Q: What does rev-vdW-DF2 give for MoSeTe [Pm] (+1.6% biaxial strain in the (001) plane)?
A: The first-shell Se bond distance (max.) is 2.583 angstrom and the lattice strain perpendicular to the (001) planes is -0.831 %.

Task: estimate the PBE result for FeCr2S2Se2 [#12] (biaxial ε∥ = -0.8%, (001) plane).
Answer: first-shell Se bond distance (max.) 2.545 angstrom and lattice strain perpendicular to the (001) planes 0.523 %

Q: What does LDA give for Hg6S2SeTe3 [#8] (biaxial ε∥ = +2%, (001) plane)?
A: The first-shell Se bond distance (max.) is 2.693 angstrom and the lattice strain perpendicular to the (001) planes is -2.497 %.

Task: estimate the PBEsol result for MoSeO4 [#10] (at p = 5 GPa).
Answer: first-shell Se bond distance (max.) 2.072 angstrom and volume change -2.429 %

Q: What does PBE+D3(BJ) give for W2S3Se [Pmm2]?
A: The first-shell Se bond distance (max.) is 2.529 angstrom.

Task: estimate the PBEsol result for BaAg2TiSe4 [#23] (biaxial ε∥ = -3%, (010) plane).
Answer: first-shell Se bond distance (max.) 2.509 angstrom and lattice strain perpendicular to the (010) planes 4.022 %

Q: What does r²SCAN give for ordered GeSe0.25Te0.75 [#12] (at p = 2 GPa)?
A: The first-shell Se bond distance (max.) is 2.841 angstrom and the volume change is -3.307 %.

Q: What does PBEsol give for ordered CdS0.8Se0.2 [#44] (-1.2% [001] uniaxial strain)?
A: The first-shell Se bond distance (max.) is 2.626 angstrom and the mean transverse normal strain is 0.508 %.

Task: estimate the PBE result for TaNbSe3 [#11] (at p = 6 GPa).
Answer: first-shell Se bond distance (max.) 2.849 angstrom and volume change -6.593 %

Q: What does r²SCAN give for MnSe2O6 [#14] (+1.5% [001] uniaxial strain)?
A: The first-shell Se bond distance (max.) is 1.739 angstrom and the mean transverse normal strain is -0.495 %.

Task: estimate the rev-vdW-DF2 result for ordered Sn0.5Ge0.5Se [#26].
Answer: first-shell Se bond distance (max.) 2.841 angstrom

Q: What does PBEsol give for Fe3Se4 [#12] (biaxial ε∥ = +1.6%, (010) plane)?
A: The first-shell Se bond distance (max.) is 2.531 angstrom.

Q: What does PBE give for Mg6SnZnSe8 [#12] (biaxial ε∥ = -2%, (001) plane)?
A: The first-shell Se bond distance (max.) is 2.895 angstrom and the lattice strain perpendicular to the (001) planes is 1.370 %.

Q: What does PBEsol give for RbAuSe [#63] (biaxial ε∥ = +2.4%, (100) plane)?
A: The first-shell Se bond distance (max.) is 2.426 angstrom and the lattice strain perpendicular to the (100) planes is -0.100 %.

Q: What does PBEsol give for Li4TeSeO8 [#38] (biaxial ε∥ = +3%, (001) plane)?
A: The first-shell Se bond distance (max.) is 1.677 angstrom and the lattice strain perpendicular to the (001) planes is -2.389 %.

Task: estimate the rev-vdW-DF2 result for ordered Sn0.125Ge0.875Se0.625Te0.375 [#6] (biaxial ε∥ = +1.5%, (001) plane).
Answer: first-shell Se bond distance (max.) 2.774 angstrom and lattice strain perpendicular to the (001) planes -0.647 %

Task: estimate the PBE result for Ge5SSeTe3 [Cm] (+1% uniaxial strain along [010]).
Answer: first-shell Se bond distance (max.) 2.706 angstrom and mean transverse normal strain -0.322 %

Q: What does PBE give for HgSnSeTe [Ima2] (at 3 GPa)?
A: The first-shell Se bond distance (max.) is 2.976 angstrom and the volume change is -10.89 %.

Task: estimate the PBEsol result for Be3ZnO3Se [Pm] (+1.5% uniaxial strain along [100]).
Answer: first-shell Se bond distance (max.) 2.789 angstrom and mean transverse normal strain -0.403 %

Task: estimate the PBEsol result for ordered Hg0.25Zn0.75S0.5Se0.5 [#38] (biaxial ε∥ = +2%, (010) plane).
Answer: first-shell Se bond distance (max.) 2.611 angstrom and lattice strain perpendicular to the (010) planes -1.597 %

Task: estimate the PBE+D3(BJ) result for ordered SnS1.5Se0.5 [#8] (biaxial ε∥ = +1.5%, (100) plane).
Answer: first-shell Se bond distance (max.) 2.711 angstrom and lattice strain perpendicular to the (100) planes -1.550 %

Q: What does r2SCAN+D3(BJ) give for ZrSe3 [#11] (+1.5% [100] uniaxial strain)?
A: The first-shell Se bond distance (max.) is 2.914 angstrom and the mean transverse normal strain is -0.223 %.

Q: What does r2SCAN+D3(BJ) give for ordered MoSe1.5Te0.5 [#44] (biaxial ε∥ = +3%, (010) plane)?
A: The first-shell Se bond distance (max.) is 2.565 angstrom and the lattice strain perpendicular to the (010) planes is -1.363 %.

Task: estimate the r2SCAN+D3(BJ) result for CdSSe4 [#31] (+1.6% [100] uniaxial strain).
Answer: first-shell Se bond distance (max.) 2.923 angstrom and mean transverse normal strain -0.486 %

Q: What does r2SCAN+rVV10 give for ordered MoS0.25Se0.75Te [#6] (-0.8% [010] uniaxial strain)?
A: The first-shell Se bond distance (max.) is 2.566 angstrom and the mean transverse normal strain is 0.153 %.

Q: What does PBE give for ordered InTe0.125Se0.125S0.75 [#8] (biaxial ε∥ = -1%, (010) plane)?
A: The first-shell Se bond distance (max.) is 2.688 angstrom.

Q: What does PBEsol give for Pb6SSe3Te2 [Pm] (+3% uniaxial strain along [001])?
A: The first-shell Se bond distance (max.) is 3.138 angstrom and the mean transverse normal strain is -1.003 %.

Task: estimate the PBE result for SnPb3Se4 [#65] (biaxial ε∥ = +0.75%, (001) plane).
Answer: first-shell Se bond distance (max.) 3.139 angstrom and lattice strain perpendicular to the (001) planes -0.594 %

Task: estimate the PBE+D3(BJ) result for MoReS2Se2 [#6] (biaxial ε∥ = +1.2%, (001) plane).
Answer: first-shell Se bond distance (max.) 2.573 angstrom and lattice strain perpendicular to the (001) planes -0.634 %

Q: What does r2SCAN+D3(BJ) give for ordered WS1.25Se0.75 [#6] (biaxial ε∥ = +1%, (001) plane)?
A: The first-shell Se bond distance (max.) is 2.538 angstrom and the lattice strain perpendicular to the (001) planes is -0.386 %.

Q: What does PBE give for ordered Cd0.5Zn0.5S0.5Se0.5 [#25]?
A: The first-shell Se bond distance (max.) is 2.653 angstrom.

Task: estimate the PBEsol result for ZrVSe4 [Pc] (-3.6% biaxial strain in the (001) plane).
Answer: first-shell Se bond distance (max.) 2.709 angstrom and lattice strain perpendicular to the (001) planes 3.396 %